Simulation summary

r2SCAN+rVV10 run on Na2PtP (space group Cmcm) finished: volume = 20 Å3/atom
DFT (PBEsol) run on BaPt2 (space group Fd-3m, No. 227) finished: electron-phonon resistivity at 300 K = 26 μΩ-cm